First-principles data

ordered Cd0.2Zn0.8S0.4Se0.6 (R3m, #160), -1.2% biaxial strain in the (0001) plane
functional: HSE06
cell length a: 3.965 Å
c: 49.69 Å
ρ: 4.970 g/cm^3
mean nearest-neighbour distance: 2.405 Å
shortest Zn–X distance (X in the first shell): 2.336 Å
maximum first-shell bond length around zinc: 2.463 Å

Ga2TeSe2 (P1, #1)
functional: r²SCAN
cell length a: 6.901 Å
cell length b: 6.928 Å
c: 6.939 Å
ρ: 5.111 g/cm^3
mean nearest-neighbour distance: 2.433 Å
shortest Se–X distance (X in the first shell): 2.344 Å

NiIr2Ti (I-4m2, #119), on the lattice of TiCo2Ni
functional: PBEsol
magnetic moment per atom: 0.00 μ_B/atom

In4AuPd5 (P4/mmm, #123)
functional: SCAN
DOS within ~0.2 eV of E_F: 0.332 states/eV per atom